Within PBE+D3(BJ), bcc gold(110) (11.5-Å-thick slab) is found to have an electronic density of states near the Fermi level (within about 0.2 eV) of 0.307 states/eV per atom.
Within PBE0@PBE, monoclinic SnPI [Cm] is found to have a computed bandgap energy of 1.57 eV.
orthorhombic GeSiO4(100) [Cmmm] (6.1-Å-thick slab) was studied in PBE+D3(BJ) (remark: doubtful: it includes the strain energy of another functional's geometry), where its surface energy γ equals 1.30 J/m².
Within r²SCAN, the neutral Sn vacancy (V_Sn) in rhombohedral Au5CuSn6 [R-3] (24-atom simulation cell, with respect to the elemental phases) is found to have an E_f of 1.09 eV.
A P atom occupying a Se lattice site (P_Se) (6-fold site) in a sheet of Sb2SeTe2 (1 out of 4) was studied in PBE+D3(BJ) (remark: doubtful), where its electron work function equals 4.82 eV.
Within HSE06@PBE, a sheet of GaAlTe2 [P3m1] (1 layer) is found to have a computed minimum direct band gap of 2.949 eV.
The (110) surface of BaWO4 [I41/amd] (11.3 Å film) was studied in HSE06@PBE, where its EA equals 2.21 eV.
Within PBEsol, a slab cut parallel to the (110) plane of nickel monoaluminide (around 14 angstroms thick, outermost aluminum swapped out for germanium) is found to have an electron work function of 4.78 eV.